We ran HSE06 on Na2ZrSO6 (R-3) and found that its E_f is -1.96 eV per atom.

We ran HSE06 on monoclinic Ti2InTe4 (P2/m) and found that its E_f is -0.69 eV per atom.

We ran rVV10 on C6H7NO3 (P21/m) and found that its E_f is -0.35 eV per atom.

We ran TM on cubic Sr6Ga2O (Fm-3m) and found that its E_f is -0.70 eV per atom.

When monoclinic Pb2UP2O10 (C2/m) is calculated with PBEsol, the E_f is -2.28 eV per atom.

We ran r²SCAN+D3(BJ) on ZrTaS2Te2 (P3m1) and found that its E_f is -1.08 eV per atom.

When orthorhombic Mo3RuCN (Imm2) is calculated with r²SCAN, the E_f is -0.09 eV per atom.

We ran PBEsol on rhombohedral HfZrTaSe6 (R3) (remark: doubtful: it includes the strain energy of another functional's geometry) and found that its E_f is -1.14 eV per atom.

We ran HSE06 on orthorhombic Zr2Sc4FeAs2 (Amm2) (remark: doubtful: it includes the strain energy of another functional's geometry) and found that its E_f is -0.61 eV per atom.

We ran PBEsol on triclinic BiPTe2S4 (P1) and found that its E_f is -0.09 eV per atom.

When triclinic SbS3 (P-1) is calculated with r²SCAN+D3(BJ), the E_f is -0.14 eV per atom.

We ran WC on tetragonal MnFe2Al3 (P4/mmm) and found that its E_f is -0.32 eV per atom.

We ran r²SCAN on monoclinic Ba2AgB2Se6 (C2/m) and found that its E_f is -0.99 eV per atom.

We ran PET-MAD-S 1.6 (machine-learned potential) on In7AlAs8 (Pmmm) and found that its E_f is -0.15 eV per atom.

When cubic In4SnSe4 (Pa-3) is calculated with PET-MAD-S 1.6 (machine-learned potential), the E_f is -0.60 eV per atom.

We ran r²SCAN+rVV10 on rhombohedral PtN2O2 (R-3m) and found that its E_f is -0.36 eV per atom.

When orthorhombic gold(I) oxide (Imma) is calculated with AM05 (remark: doubtful: it relaxed to a cell whose proportions differ from the given one's by over 8%), the E_f is 0.38 eV per atom.

When rhombohedral Ru3AgCo3 (R3m) is calculated with r²SCAN (remark: doubtful), the E_f is 0.29 eV per atom.

We ran HSE06 on tetragonal Fe2Ir4GaAl (P4/mmm) and found that its E_f is -0.68 eV per atom.

Measurements on Ni3Sn (P63/mmc) find a formation enthalpy of -0.243 eV/atom (LT, 298 K). We ran AM05 on D019 Ni3Sn (remark: doubtful: it includes the strain energy of another functional's geometry) and found that its E_f is -0.19 eV per atom.

We ran LDA on tetragonal Sc2ZrAs3 (I4/mmm) (remark: doubtful: it includes the strain energy of another functional's geometry) and found that its E_f is -1.41 eV per atom.

When trigonal SrYZn2Ga2 (P-3m1) is calculated with MS1 (remark: doubtful: it includes the strain energy of another functional's geometry), the E_f is -0.54 eV per atom.

When triclinic Si2H7N3O2 (P-1) is calculated with rVV10, the E_f is -0.21 eV per atom.

We ran HSE06 on PtCu2 (P-3m1) (remark: doubtful: it includes the strain energy of another functional's geometry) and found that its E_f is -0.16 eV per atom.